{"formula": "CH₃F adsorbed on Al-terminated D023-ZrAl₃(110)", "xc": "rev-vdW-DF2", "smallest bond length between F of the adsorbate and Al of the surface [angstrom]": 2.24, "max. C-H bond length (adsorbate) [angstrom]": 1.10, "intra-adsorbate C–F bond length [angstrom]": 1.44}